First-principles data

| formula | space group | theory | ε(0) | observed |
|---|---|---|---|---|
| rock salt CaO | Fm3̄m | r2SCAN | 14 | static permittivity = 11.8 (283 K, at 2 MHz) |